| crystal | case | theory | remark | average ICOHP of the F-Zr bonds for added F coordinated to 2 Zr [eV] | mean BO(F–Zr) by ICOBI, added F bonded to 2 Zr |
|---|---|---|---|---|---|
| initially clean ZrN(100) after adsorption of 14.3 F atoms per nm² | 0.84 nm² cell | r2SCAN+rVV10 | a rebuilt layer, which a real surface needn't reach; from a provisional projection; the slab may be too thin | -3.79 | 0.42 |